Task: estimate the DFT (PBEsol) result for a neutral vacant Mg site in SrMg2Ir4Si4 in I-42m, No. 121 (33-atom simulation cell).
Answer: DOS within ~0.4 eV of EF 0.397 states/eV per atom

Task: estimate the r2SCAN meta-GGA result for Ni7GaAs2 in I4/mmm, No. 139.
Answer: lattice parameter along the a axis 3.639 angstrom and length of lattice vector c 18.60 angstrom

Q: What does PET-OMAD-S (machine-learned potential) give for Al4NAsBiSb in Pm?
A: The θD from elastic constants is 267.8 K.

Q: What does sX-LDA give for a (0001) slab of AcAt3 in P63/m, No. 176 (12.3 Å thin film) (remark: doubtful: it includes the strain energy of another functional's geometry)?
A: The surface energy per unit area is 0.35 J/m2.

Q: What does MACE-MPA-0 (machine-learned potential) give for Ga2AlNAs2 in Cm, No. 8?
A: The atomic volume is 18.9 Å^3/atom.

Q: What does WC give for Pt2S3Se in Cm, No. 8 (remark: doubtful: it includes the strain energy of another functional's geometry)?
A: The E_f is -0.40 eV per atom.

Task: estimate the r2SCAN50 result for a neutral vacant Cs site in Cs2TlTiCl6 in R-3, No. 148 (30-atom simulation cell).
Answer: theoretical E_gap (HOMO-LUMO) 3.551 eV, M_tot per cell 2 μ_B and maximum atom-resolved spin moment 0.903 μ_B

Task: estimate the r2SCAN+D4 result for a (010) slab of CdZn2Te3 in Imm2, No. 44 (13.2 Å thin film).
Answer: theoretical band gap 1.91 eV

Task: estimate the r2SCAN meta-GGA result for a vanadium-on-Nb substitution in ZrNb3O6 in R-3, No. 148 (site fraction 1/12).
Answer: theoretical largest energy gap near the Fermi level 1.106 eV and theoretical E_gap (HOMO-LUMO) 1.106 eV

Q: What does rVV10 give for a sheet of AuCoF6 in P-1 (1 layer)?
A: The E_f is -1.41 eV per atom.

Task: estimate the r2SCAN meta-GGA result for Hg substituting for Al (next to 5 Al, 2 Rh and 2 Ti) in Ti2RhCuAl8 in P4/mmm (1 in 16).
Answer: DOS within ~0.4 eV of EF 0.485 states/eV per atom

Q: What does HISS+SOC give for a 2D sheet of GaBNP in C2/m, No. 12 (2-layer slab)?
A: The conduction band minimum below the vacuum level is 3.61 eV.